Simulation summary

trigonal RhPtSb2 (space group P-3m1)
functional: DFT (r2SCAN)
electron phonon coupling lambda: 0.70
three lowest branches share of lambda: 57 %
superconducting temperature: 2.7 K
superconducting temperature anisotropic: 2.9 K
superconducting temperature by McMillan's formula: 2.9 K
superconducting temperature by Allen and Dynes formula: 3.0 K

tetragonal CdZnGe2P4 (space group I-4)
functional: DFT (r2SCAN)
refractive indices for light polarised (across c): 3.272
refractive indices for light polarised (along c): 3.316

tetragonal CuAuSn (space group I4/mmm)
functional: DFT (r2SCAN)
plasma energy (a): 8.0 eV
plasma energy (c): 5.8 eV

open-framework Si (Si24), T = 300 K
functional: DFT (r2SCAN)
frequency below which heat is carried (50%): 85 cm-1
frequency below which heat is carried (90%): 199 cm-1